According to HSE06 on r2SCAN geometries, an O atom (bonded to 1 In and 3 Zn at 1.97 to 2.14 Å) in In-Ga-Zn oxide (amorphous, 2:1:3 metal atomic ratio) (defect-free quenched configuration #6) (remark: such values missed their lab check; a learned potential made the glass) has an oxygen-17 quadrupolar coupling C_Q of 2.97 MHz.